When an O atom (bonded to 3 In; 2.33 Å from the defect) at an O vacancy (charge +2; the missing O was bonded to 3 In and 1 Ga; nearest metals In at 2.4 Å, Ga at 2.5 Å, In at 2.5 Å, In at 2.6 Å and Ga at 3.3 Å) in amorphous In-Ga oxide (In:Ga = 2:1) is calculated with HSE06 on r²SCAN geometries (remark: such values missed their lab check; a learned potential made the glass; includes a lasting rearrangement of the glass), the ¹⁷O quadrupole coupling constant (C_Q) is 6.98 MHz.
We ran LAK on r²SCAN geometries on an O atom (bonded to 2 In and 1 Zn; 2.81 Å from the defect) at an O vacancy (charge 0; the missing O was bonded to 3 In; nearest metals In at 1.8 Å, In at 1.9 Å, In at 2.2 Å, Zn at 3.4 Å and Zn at 3.5 Å) in In-Zn-O in the amorphous phase (In:Zn at. ratio 5:1) (remark: such values missed their lab check; a learned potential made the glass; it may ionize in a larger cell; includes a lasting rearrangement of the glass) and found that its ¹⁷O quadrupole coupling constant (C_Q) is 3.93 MHz.
We ran HSE06 on r²SCAN geometries on an O atom (bonded to 2 Ga and 2 Zn; 2.80 Å from the defect) at an O vacancy (charge 0; the missing O was bonded to 2 Ga and 1 Zn; nearest metals Ga at 1.4 Å, Ga at 1.5 Å, Zn at 2.1 Å, Zn at 3.1 Å and Ga at 3.1 Å) in Ga-Zn-O in the amorphous phase (Ga:Zn at. ratio 2:1) (remark: such values missed their lab check; a learned potential made the glass; the sign means little, as η is near 1) and found that its ¹⁷O quadrupole coupling constant (C_Q) is -3.79 MHz.
We ran r2SCAN on an O atom (bonded to 2 In and 2 Zn; 2.19 Å from the defect) at interstitial H (charge -1; as a hydroxyl; nearest metals Zn at 2.5 Å, Zn at 2.6 Å, Zn at 2.6 Å, In at 2.7 Å and In at 2.8 Å) in In-Zn-O in the amorphous phase (In:Zn at. ratio 2:1) (remark: such values missed their lab check; a learned potential made the glass; it may ionize in a larger cell; metals trap two of the electrons, and in HSE06 such forms are almost never as stable as charge +1; the sign means little, as η is near 1) and found that its ¹⁷O quadrupole coupling constant (C_Q) is -3.02 MHz and its quadrupolar asymmetry parameter ηQ is 0.92.
We ran HSE06 on r²SCAN geometries on an O atom (bonded to 2 Ga and 1 Zn; 3.33 Å from the defect) at an O vacancy holding one H (charge -1; as H on metal; the missing O was bonded to 2 Ga and 1 Zn; nearest metals Ga at 1.5 Å, Ga at 1.7 Å, Zn at 2.3 Å, Ga at 3.2 Å and Ga at 3.3 Å) in amorphous phase of In-Ga-Zn-O with 1:3:2 cation stoichiometry (remark: such values missed their lab check; a learned potential made the glass; metals trap two of the electrons, and in HSE06 such forms are almost never as stable as charge +1) and found that its ¹⁷O quadrupole coupling constant (C_Q) is 4.62 MHz.
When an O atom (bonded to 3 In and 1 Zn; 2.92 Å from the defect) at an O vacancy with one H 4.6 Å away (charge -1; as H on metal; the missing O was bonded to 3 In and 1 Zn; the metals nearest to the vacant site are In at 1.7 Å, In at 2.3 Å, In at 2.5 Å, In at 2.5 Å and Zn at 3.5 Å) in amorphous In-Zn oxide (In:Zn = 1:1) is calculated with HSE06 on r²SCAN geometries (remark: such values missed their lab check; a learned potential made the glass; it may ionize in a larger cell; metals trap two of the electrons, and in HSE06 such forms are almost never as stable as charge +1; the sign means little, as η is near 1), the ¹⁷O quadrupole coupling constant (C_Q) is 2.66 MHz.
We ran LAK on r²SCAN geometries on an O atom (bonded to 2 In and 1 Ga; 3.93 Å from the defect) at an O vacancy (charge 0; the missing O was bonded to 2 In and 1 Ga; nearest metals In at 1.3 Å, In at 1.9 Å, Ga at 2.6 Å, Zn at 3.1 Å and In at 3.9 Å) in amorphous In-Ga-Zn oxide (In:Ga:Zn = 4:1:1) (remark: such values missed their lab check; a learned potential made the glass; the sign means little, as η is near 1) and found that its ¹⁷O quadrupole coupling constant (C_Q) is 2.94 MHz.
We ran r2SCAN on an O atom (bonded to 3 In and 1 Zn; 2.88 Å from the defect) at interstitial H (charge -1; as H on metal; nearest metals In at 1.7 Å, Zn at 2.2 Å, Ga at 3.0 Å, In at 3.1 Å and In at 3.5 Å) in amorphous phase of In-Ga-Zn-O with 10:1:1 cation stoichiometry (remark: such values missed their lab check; a learned potential made the glass; usually not the lowest form at this charge; includes a lasting rearrangement of the glass) and found that its ¹⁷O quadrupole coupling constant (C_Q) is 2.45 MHz and its quadrupolar asymmetry parameter ηQ is 0.46.
We ran LAK on r²SCAN geometries on an O atom (bonded to 4 Zn; 3.13 Å from the defect) at an O vacancy with one H 4.1 Å away (charge -1; as H on metal; the missing O was bonded to 1 In and 3 Zn; the metals nearest to the vacant site are In at 1.4 Å, Zn at 1.8 Å, Zn at 2.1 Å, Zn at 2.7 Å and Zn at 3.3 Å) in amorphous In-Zn oxide (In:Zn = 1:3) (remark: such values missed their lab check; a learned potential made the glass; it may ionize in a larger cell; metals trap two of the electrons, and in HSE06 such forms are almost never as stable as charge +1) and found that its ¹⁷O quadrupole coupling constant (C_Q) is -2.14 MHz.
We ran HSE06 on r²SCAN geometries on an O atom (bonded to 3 In and 1 Zn; 2.74 Å from the defect) at an O vacancy (charge 0; the missing O was bonded to 2 In, 1 Ga and 1 Zn; nearest metals Ga at 1.4 Å, In at 2.0 Å, In at 2.2 Å, Zn at 2.6 Å and Ga at 3.2 Å) in amorphous phase of In-Ga-Zn-O with 3:1:1 cation stoichiometry (remark: such values missed their lab check; a learned potential made the glass; it may ionize in a larger cell) and found that its ¹⁷O quadrupole coupling constant (C_Q) is 3.19 MHz.
We ran LAK on r²SCAN geometries on an O atom (bonded to 2 Ga and 1 Zn; 3.17 Å from the defect) at interstitial H (charge +1; as a hydroxyl; nearest metals Ga at 2.4 Å, Ga at 2.5 Å, Ga at 2.5 Å, Zn at 3.0 Å and Ga at 3.1 Å) in amorphous Ga-Zn oxide (Ga:Zn = 5:1) (remark: such values missed their lab check; a learned potential made the glass; the sign means little, as η is near 1) and found that its ¹⁷O quadrupole coupling constant (C_Q) is 4.26 MHz.
When an O atom (bonded to 3 Ga; 2.37 Å from the defect) at interstitial H (charge -1; as H on metal; nearest metals Ga at 1.5 Å, Ga at 2.7 Å, Ga at 2.8 Å, Ga at 2.9 Å and Ga at 3.1 Å) in In-Ga-O in the amorphous phase (In:Ga at. ratio 1:5) is calculated with HSE06 on r²SCAN geometries (remark: such values missed their lab check; a learned potential made the glass; usually not the lowest form at this charge), the ¹⁷O quadrupole coupling constant (C_Q) is 5.59 MHz.
We ran HSE06 on r²SCAN geometries on an O atom (bonded to 2 In and 2 Zn at 1.95 to 2.26 Å) in amorphous In-Ga-Zn oxide (In:Ga:Zn = 2:1:3) (defect-free, quenched sample 3) (remark: such values missed their lab check; a learned potential made the glass) and found that its ¹⁷O quadrupole coupling constant (C_Q) is -2.79 MHz.
We ran LAK on r²SCAN geometries on an O atom (bonded to 1 In, 2 Ga and 1 Zn; 2.55 Å from the defect) at an O vacancy (charge 0; the missing O was bonded to 1 In and 2 Ga; nearest metals Ga at 1.5 Å, In at 1.9 Å, Ga at 2.4 Å, Ga at 3.3 Å and Ga at 3.7 Å) in amorphous phase of In-Ga-Zn-O with 2:3:1 cation stoichiometry (remark: such values missed their lab check; a learned potential made the glass) and found that its ¹⁷O quadrupole coupling constant (C_Q) is -1.97 MHz.
When an O atom (bonded to 1 In, 1 Ga and 2 Zn; 3.02 Å from the defect) at an O vacancy (charge 0; the missing O was bonded to 2 In and 1 Ga; nearest metals In at 1.5 Å, In at 2.0 Å, Ga at 2.1 Å, Ga at 3.2 Å and Zn at 3.4 Å) in amorphous In-Ga-Zn oxide (In:Ga:Zn = 2:1:2) is calculated with r2SCAN (remark: such values missed their lab check; a learned potential made the glass), the ¹⁷O quadrupole coupling constant (C_Q) is 1.65 MHz and the quadrupolar asymmetry parameter ηQ is 0.62.
When an O atom (bonded to 4 In at 2.12 to 2.36 Å) in In2O3 in the amorphous phase (defect-free, quenched sample 6) is calculated with HSE06 on r²SCAN geometries (remark: such values missed their lab check; a learned potential made the glass), the ¹⁷O quadrupole coupling constant (C_Q) is 1.80 MHz.
When an O atom (bonded to 3 Ga; 2.53 Å from the defect) at interstitial H (charge -1; as H on metal; nearest metals Zn at 1.7 Å, Ga at 1.8 Å, Zn at 3.1 Å, Zn at 3.2 Å and Ga at 3.2 Å) in Ga-Zn-O in the amorphous phase (Ga:Zn at. ratio 1:1) is calculated with HSE06 on r²SCAN geometries (remark: such values missed their lab check; a learned potential made the glass; usually not the lowest form at this charge), the ¹⁷O quadrupole coupling constant (C_Q) is 6.16 MHz.
When an O atom (bonded to 1 In, 1 Ga and 1 Zn; 3.58 Å from the defect) at an O vacancy (charge +2; the missing O was bonded to 1 In, 1 Ga and 2 Zn; nearest metals Zn at 1.9 Å, Ga at 2.0 Å, Zn at 2.4 Å, In at 2.5 Å and Ga at 3.2 Å) in InGaZnO4 in the amorphous phase is calculated with LAK on r²SCAN geometries (remark: such values missed their lab check; a learned potential made the glass), the ¹⁷O quadrupole coupling constant (C_Q) is 4.84 MHz.
We ran r2SCAN on an O atom (bonded to 1 In and 3 Ga; 3.24 Å from the defect) at an O vacancy (charge 0; the missing O was bonded to 1 In and 2 Ga; nearest metals Ga at 1.2 Å, In at 2.2 Å, Ga at 2.6 Å, Ga at 2.8 Å and Ga at 3.5 Å) in amorphous In-Ga oxide (In:Ga = 1:2) (remark: such values missed their lab check; a learned potential made the glass) and found that its ¹⁷O quadrupole coupling constant (C_Q) is 2.13 MHz and its quadrupolar asymmetry parameter ηQ is 0.63.
We ran HSE06 on r²SCAN geometries on an O atom (bonded to 2 In, 1 Ga and 1 Zn; 3.76 Å from the defect) at interstitial H (charge -1; as a hydroxyl; nearest metals Ga at 2.4 Å, In at 2.7 Å, Ga at 2.8 Å, Ga at 3.0 Å and Ga at 3.0 Å) in amorphous phase of In-Ga-Zn-O with 3:2:1 cation stoichiometry (remark: such values missed their lab check; a learned potential made the glass; metals trap two of the electrons, and in HSE06 such forms are almost never as stable as charge +1) and found that its ¹⁷O quadrupole coupling constant (C_Q) is 2.84 MHz.
When an O atom (bonded to 1 In, 1 Ga and 1 Zn; 3.80 Å from the defect) at an O vacancy (charge +2; the missing O was bonded to 1 In and 2 Ga; nearest metals Ga at 2.0 Å, In at 2.4 Å, Ga at 3.0 Å, Ga at 3.1 Å and Ga at 3.2 Å) in amorphous phase of In-Ga-Zn-O with 1:2:1 cation stoichiometry is calculated with LAK on r²SCAN geometries (remark: such values missed their lab check; a learned potential made the glass), the ¹⁷O quadrupole coupling constant (C_Q) is -4.32 MHz.
We ran HSE06 on r²SCAN geometries on an O atom (bonded to 1 In and 3 Zn; 3.49 Å from the defect) at interstitial H (charge -1; as H on metal; nearest metals Zn at 1.7 Å, Zn at 1.7 Å, Zn at 2.6 Å, Zn at 2.7 Å and Zn at 2.9 Å) in In-Zn-O in the amorphous phase (In:Zn at. ratio 1:2) (remark: such values missed their lab check; a learned potential made the glass; usually not the lowest form at this charge; includes a lasting rearrangement of the glass; the sign means little, as η is near 1) and found that its ¹⁷O quadrupole coupling constant (C_Q) is -3.10 MHz.
We ran LAK on r²SCAN geometries on an O atom (bonded to 3 Ga; 2.92 Å from the defect) at an O vacancy (charge 0; the missing O was bonded to 3 Ga; nearest metals Ga at 1.5 Å, Ga at 1.6 Å, Ga at 2.1 Å, Ga at 3.2 Å and Ga at 3.4 Å) in amorphous Ga2O3 (remark: such values missed their lab check; a learned potential made the glass; the sign means little, as η is near 1) and found that its ¹⁷O quadrupole coupling constant (C_Q) is 3.44 MHz.
When an O atom (bonded to 2 In and 1 Ga; 3.25 Å from the defect) at interstitial H (charge -1; as a hydroxyl; nearest metals Ga at 2.3 Å, In at 2.4 Å, Ga at 2.6 Å, In at 2.6 Å and In at 3.4 Å) in In-Ga-O in the amorphous phase (In:Ga at. ratio 3:1) is calculated with r2SCAN (remark: such values missed their lab check; a learned potential made the glass; it may ionize in a larger cell; metals trap two of the electrons, and in HSE06 such forms are almost never as stable as charge +1), the ¹⁷O quadrupole coupling constant (C_Q) is 5.26 MHz and the quadrupolar asymmetry parameter ηQ is 0.11.
We ran LAK on r²SCAN geometries on an O atom (bonded to 4 Zn; 3.44 Å from the defect) at an O vacancy (charge 0; the missing O was bonded to 1 Ga and 3 Zn; nearest metals Zn at 1.4 Å, Ga at 1.6 Å, Zn at 2.4 Å, Zn at 2.6 Å and Zn at 3.3 Å) in amorphous phase of In-Ga-Zn-O with 1:3:6 cation stoichiometry (remark: such values missed their lab check; a learned potential made the glass; includes a lasting rearrangement of the glass) and found that its ¹⁷O quadrupole coupling constant (C_Q) is -1.72 MHz.
When an O atom (bonded to 4 Zn; 3.59 Å from the defect) (the lower in coupling of 2 such) at interstitial H (charge -1; as a hydroxyl; nearest metals Zn at 2.3 Å, Zn at 2.5 Å, Zn at 2.8 Å, Zn at 3.0 Å and Zn at 3.4 Å) in Ga-Zn-O in the amorphous phase (Ga:Zn at. ratio 1:5) is calculated with LAK on r²SCAN geometries (remark: such values missed their lab check; a learned potential made the glass; metals trap two of the electrons, and in HSE06 such forms are almost never as stable as charge +1; includes a lasting rearrangement of the glass), the ¹⁷O quadrupole coupling constant (C_Q) is -2.32 MHz.
We ran r2SCAN on an O atom (bonded to 2 In and 2 Zn; 3.26 Å from the defect) at an O vacancy holding one H (charge -1; as H on metal; the missing O was bonded to 1 In and 2 Zn; nearest metals Zn at 1.9 Å, Zn at 2.0 Å, In at 2.4 Å, In at 2.7 Å and Zn at 2.8 Å) in amorphous phase of In-Ga-Zn-O with 5:1:6 cation stoichiometry (remark: such values missed their lab check; a learned potential made the glass; metals trap two of the electrons, and in HSE06 such forms are almost never as stable as charge +1) and found that its ¹⁷O quadrupole coupling constant (C_Q) is 1.72 MHz and its quadrupolar asymmetry parameter ηQ is 0.69.